Simulation summary

Compound, Symmetry, Case, Method, Remark, Result
FeNiAu2, P4mm, "Co_Ni, 1 in 8", HSE, -, electronic density of states near the Fermi level (within about 0.4 eV) 0.327 states/eV per atom; near-EF spin polarization -30.39 %; total spin magnetic moment of the cell 34.53 Bohr magnetons; highest spin moment of any atom 3.465 Bohr magnetons
vanadyl molybdate, P4/n, "Na_Mo, 1 in 4", GGA-PBEsol, doubtful, electronic density of states near the Fermi level (within about 0.4 eV) 0.304 states/eV per atom; total spin magnetic moment of the cell 0.971 Bohr magnetons
copper selenophosphate, P-43m, "neutral V_Se, 32-atom cell", r²SCAN, -, electronic density of states near the Fermi level (within about 0.4 eV) 0.291 states/eV per atom
SrCuGe, P-6m2, "neutral He_i, 24-atom cell", GGA-PBEsol, doubtful, electronic density of states near the Fermi level (within about 0.4 eV) 0.550 states/eV per atom
CoAg3Al4, C222, -, r²SCAN, -, electronic density of states near the Fermi level (within about 0.4 eV) 0.369 states/eV per atom
HfPd3Al2, P-3m1, -, HSE, -, electronic density of states near the Fermi level (within about 0.4 eV) 0.354 states/eV per atom
La2NiCuGe4, C2, "Si_Ge (site 2 of 4), 1 in 16", GGA-PBEsol, -, electronic density of states near the Fermi level (within about 0.4 eV) 0.357 states/eV per atom
InFeF3, Pm-3m, "Pb_In, 1 in 8", r²SCAN+rVV10, "doubtful: the cells may be in different spin or electronic states, so their differences needn't come from the stated change", electronic density of states near the Fermi level (within about 0.4 eV) 0.496 states/eV per atom
TaSi7C8, Cm, "neutral V_Si (site 6 of 7), 32-atom cell", vdW-DF-cx, -, electronic density of states near the Fermi level (within about 0.4 eV) 0.162 states/eV per atom
BaAuZnIn, R3m, "neutral Zn_Au, 32-atom cell", HSE, -, electronic density of states near the Fermi level (within about 0.4 eV) 0.569 states/eV per atom
Hf4GaC2Se, P-6m2, -, r²SCAN+SOC, -, electronic density of states near the Fermi level (within about 0.4 eV) 0.234 states/eV per atom
HfTaSi2C4, P3m1, "N substituting for C (next to 3 Hf and 1 Ta), 25% N", GGA-PBEsol, -, electronic density of states near the Fermi level (within about 0.4 eV) 0.256 states/eV per atom